According to AM05, tetragonal S4SiSn (space group No. 82) (remark: doubtful: it includes the strain energy of another functional's geometry) has an enthalpy of formation of -0.46 eV per atom.
According to r2SCAN, monoclinic CuMgNaSe2 (space group No. 13) has an enthalpy of formation of -0.98 eV per atom.